First-principles data

formula & space group & theory & volume [Å3/atom] \\
\hline
In2Pd3Ti & P-3m1 & r²SCAN & 16.8 \\
GeSb3Te5I & R3m & r2SCAN+D4 & 33.0 \\